Computed values

With r2SCAN+rVV10, we obtain for AgAuBr3 (space group C2/m) a net spin moment of 0.00 μB per atom.